Simulation summary

Q: What does optB86b-vdW on r²SCAN geometries give for Co migration by the interstitial mechanism in Ni2Si (space group Pnma) (axes b < a < c) (remark: not checked against measurements)?
A: The migration energy along [010] is 0.39 eV, the migration barrier in all three dimensions is 0.50 eV, the dissolution energy of Co at the rate-limiting saddle point (reference: bulk cobalt) is 3.52 eV, the E_int − E_min, with E_int for the true interstitial and E_min for the lowest-energy form, on a host site is 0.20 eV and the E_m for the direct interstitial mechanism, solute never residing on a host site is 0.46 eV.

Task: estimate the GGA-PBEsol result for diffusion of the pair of substitutional Ti and a vacancy on Al sites in bulk CsCl-type IrAl (remark: not checked against measurements).
Answer: migration energy 3.59 eV

Task: estimate the RPBE on r²SCAN geometries result for K diffusion via vacancies in palladium silicide (space group P-62m, no. 189) (substitutional on the Pd site, paired with V_Pd) (remark: not checked against measurements; activation energies built on it missed their lab check).
Answer: activation energy for migration within the (001) plane 1.21 eV, upper limit on the migration energy for diffusion in all three dimensions 4.04 eV and peak energy of the highest impurity–vacancy exchange step, measured from the most strongly bound impurity–vacancy pair 1.20 eV

Q: What does RPBE on r²SCAN geometries give for Be migration by the vacancy mechanism in TiN (space group Fm-3m) (on Ti's site, paired with a vacancy of Ti) (remark: not checked against measurements; activation energies built on it missed their lab check)?
A: The migration barrier in all three dimensions is 2.75 eV and the peak energy of the highest impurity–vacancy exchange step, measured from the most strongly bound impurity–vacancy pair is 2.75 eV.

Task: estimate the RPBE result for diffusion of the pair of substitutional Ti and a vacancy on Si sites in bulk fluorite CoSi2 (remark: not checked against measurements).
Answer: migration energy 1.87 eV

Q: What does r²SCAN give for diffusion of the interstitial F along the Σ5 (310)[001] symmetric tilt grain boundary in CsCl-type RuAl (remark: not checked against measurements)?
A: The migration barrier along [001] is 0.29 eV, the migration barrier along [1-30] is 2.57 eV, the excess migration barrier over bulk for the easiest direction is 0.17 eV and the migration barrier in the easiest direction minus the bulk's, plus the segregation energy is -2.45 eV.

Task: estimate the RPBE on r²SCAN geometries result for Au diffusion via vacancies in rhenium (space group P63/mmc, no. 194) (substitutional on the Re site, paired with V_Re) (remark: not checked against measurements).
Answer: activation energy for migration within the (001) plane 1.79 eV, upper limit on the migration energy for diffusion in all three dimensions 2.01 eV, peak energy of the highest impurity–vacancy exchange step, measured from the most strongly bound impurity–vacancy pair 1.62 eV and E_b(solute–vacancy), with E_b > 0 for attraction 0.27 eV

Q: What does r²SCAN give for the Cl–vacancy pair moving on the O sublattice in zircon (ZrSiO4) (path: the lowest for long-range travel, charge +1) (remark: not checked against measurements)?
A: The migration barrier is 4.09 eV, the migration volume ΔV_m = ∂E_m/∂P is 0.1 Å³, the ∂E_m/∂ε_biax in the (001) plane, tensile strain positive is -41 meV/%, the (∂E_m/∂ε)_min over orientations, uniaxial stress along [100], tension positive is -137 meV/% and the max. dE_m/dε over orientations (uniaxial stress ∥ [100], tensile ε > 0) is 98 meV/%.

Task: estimate the HSE06 result for interstitial Pd diffusion in alpha-quartz germania (path: the lowest for long-range travel along one line, charge 0) (remark: not checked against measurements).
Answer: migration barrier 0.35 eV

Q: What does RPBE on r²SCAN geometries give for Cu diffusion via vacancies in silver (space group Fm-3m, no. 225) (substitutional on the Ag site, paired with V_Ag) (remark: not checked against measurements)?
A: The migration barrier in all three dimensions is 0.56 eV, the peak energy of the highest impurity–vacancy exchange step, measured from the most strongly bound impurity–vacancy pair is 0.56 eV and the E_b(solute–vacancy), with E_b > 0 for attraction is 0.01 eV.

Q: What does RPBE on r²SCAN geometries give for Be diffusion via vacancies in zirconium nitride (space group Fm-3m, no. 225) (substitutional on the Zr site, paired with V_Zr) (remark: not checked against measurements; activation energies built on it missed their lab check)?
A: The migration barrier in all three dimensions is 2.97 eV and the peak energy of the highest impurity–vacancy exchange step, measured from the most strongly bound impurity–vacancy pair is 0.75 eV.

Task: estimate the optB86b-vdW on r²SCAN geometries result for Zr diffusion via vacancies in nickel monoaluminide (space group Pm-3m, no. 221) (initial configuration Zr on Ni site plus V(Ni), ground-state pair has Zr shifted to the Al site) (remark: not checked against measurements; an upper bound; activation energies built on it missed their lab check).
Answer: migration barrier in all three dimensions 2.43 eV and peak energy of the highest impurity–vacancy exchange step, measured from the most strongly bound impurity–vacancy pair 0.91 eV

Q: What does r²SCAN give for interstitial Au diffusion in TaTiN2 (space group I41/amd, no. 141) (ordered phase of the alloy) (remark: not checked against measurements)?
A: The migration energy along [100] is 2.08 eV, the migration barrier in all three dimensions is 2.20 eV, the dissolution energy of Au at the rate-limiting saddle point (reference: bulk gold) is 12.39 eV, the E_int − E_min, with E_int for the true interstitial and E_min for the lowest-energy form, on a host site is 1.30 eV and the E_m for the direct interstitial mechanism, solute never residing on a host site is 0.78 eV.

Task: estimate the RPBE on r²SCAN geometries result for Mg migration by the interstitial mechanism in TiAlN2 (space group I41/amd) (an ordered alloy) (remark: not checked against measurements; a lower, disordered structure isn't counted).
Answer: migration energy along [001] 1.53 eV, migration barrier in all three dimensions 1.53 eV, dissolution energy of Mg at the rate-limiting saddle point (reference: bulk magnesium) 9.46 eV, E_int − E_min, with E_int for the true interstitial and E_min for the lowest-energy form, on a host site 1.24 eV and E_m for the direct interstitial mechanism, solute never residing on a host site 0.29 eV

Q: What does RPBE on r²SCAN geometries give for Na migration by the interstitial mechanism in RuSi (space group Pm-3m) (remark: not checked against measurements)?
A: The migration barrier in all three dimensions is 2.96 eV and the dissolution energy of Na at the rate-limiting saddle point (reference: bulk sodium) is 10.16 eV.

Task: estimate the RPBE result for diffusion of the pair of substitutional Cl and a vacancy on Al sites along the coincidence interface of Al3Sc(111) with O-terminated α-quartz SiO2(0001) (3:4 lattice match, 30° rotation, strains of 1.7% and 1.7% in SiO2) (remark: the same calculation in r2SCAN missed its lab check; an idealized interface; a lower structure may exist).
Answer: migration barrier along [10-1] 2.71 eV, migration barrier along [-12-1] 2.71 eV, excess migration barrier over bulk for the easiest direction 1.29 eV and migration barrier in the easiest direction minus the bulk's, plus the segregation energy -3.10 eV

Q: What does PBEsol on r²SCAN geometries give for Pt migration by the interstitial mechanism in MoP (space group P-6m2) (remark: not checked against measurements)?
A: The activation energy for migration within the (001) plane is 1.81 eV, the migration barrier in all three dimensions is 1.96 eV and the dissolution energy of Pt at the rate-limiting saddle point (reference: bulk platinum) is 7.39 eV.

Q: What does optB86b-vdW on r²SCAN geometries give for Fe migration by the vacancy mechanism in TiSi2 (space group Cmcm) (on Ti's site, paired with a vacancy of Ti, axes a < c < b) (remark: not checked against measurements; an upper bound; activation energies built on it missed their lab check)?
A: The migration energy along [100] is 3.77 eV, the upper bound on the migration barrier within the (010) plane is 4.18 eV and the peak energy of the highest impurity–vacancy exchange step, measured from the most strongly bound impurity–vacancy pair is 2.76 eV.

Q: What does r²SCAN give for Os diffusion via vacancies in tantalum carbide (space group Fm-3m, no. 225) (substitutional on the C site, paired with V_C) (remark: not checked against measurements; activation energies built on it missed their lab check)?
A: The migration barrier in all three dimensions is 2.69 eV and the peak energy of the highest impurity–vacancy exchange step, measured from the most strongly bound impurity–vacancy pair is 1.31 eV.

Q: What does RPBE on r²SCAN geometries give for Pd diffusion via vacancies in AlSc (space group Pm-3m, no. 221) (substitutional on the Sc site, paired with V_Sc) (remark: not checked against measurements; the whole cell distorts, so it may depend on the cell's size; an upper bound; activation energies built on it missed their lab check)?
A: The migration barrier in all three dimensions is 1.43 eV and the peak energy of the highest impurity–vacancy exchange step, measured from the most strongly bound impurity–vacancy pair is 1.34 eV.

Q: What does PBEsol on r²SCAN geometries give for interstitial Ru diffusion in rhodium silicide (space group Pnma, no. 62) (lattice parameters b < a < c) (remark: not checked against measurements)?
A: The migration energy along [010] is 1.32 eV, the activation energy for migration within the (001) plane is 2.58 eV, the migration barrier in all three dimensions is 2.62 eV, the dissolution energy of Ru at the rate-limiting saddle point (reference: bulk ruthenium) is 4.51 eV, the E_int − E_min, with E_int for the true interstitial and E_min for the lowest-energy form, on a host site is 0.36 eV and the E_m for the direct interstitial mechanism, solute never residing on a host site is 2.01 eV.

Task: estimate the PBEsol on r²SCAN geometries result for Cd diffusion via vacancies in tungsten carbide (space group P-6m2, no. 187) (substitutional on the W site, paired with V_W) (remark: not checked against measurements; activation energies built on it missed their lab check).
Answer: activation energy for migration within the (001) plane 4.25 eV, upper limit on the migration energy for diffusion in all three dimensions 4.44 eV and peak energy of the highest impurity–vacancy exchange step, measured from the most strongly bound impurity–vacancy pair 2.13 eV

Task: estimate the RPBE result for diffusion of the interstitial H along the coincidence interface of B20 CoSi(001) with Ti-terminated TiN(111) (matched at 6:15 surface cells, rotated by 0°, TiN strained by 1.5% and -2.4%) (remark: the same calculation in r2SCAN missed its lab check; an idealized interface; not relaxed in its magnetic state; the interface was relaxed in a higher electronic state).
Answer: migration barrier along [100] 0.77 eV, migration barrier along [010] 0.86 eV, excess migration barrier over bulk for the easiest direction -0.08 eV and migration barrier in the easiest direction minus the bulk's, plus the segregation energy -1.17 eV

Task: estimate the optB86b-vdW on r²SCAN geometries result for Re diffusion via vacancies in ditungsten carbide (space group P-31m, no. 162) (substitutional on the W site, paired with V_W) (remark: not checked against measurements; activation energies built on it missed their lab check).
Answer: migration energy along [001] 2.69 eV, upper limit on the migration energy for diffusion in all three dimensions 2.99 eV and peak energy of the highest impurity–vacancy exchange step, measured from the most strongly bound impurity–vacancy pair 2.68 eV